Calculated properties

Compound; Symmetry; Functional; Calculated band gap [eV]
Hf₆SnBi₂; P6̄2c; rMS-RPBEl; 0.00
Cd₃ZnSSe₃; P3m1; hybrid DFT (HSE06); 1.57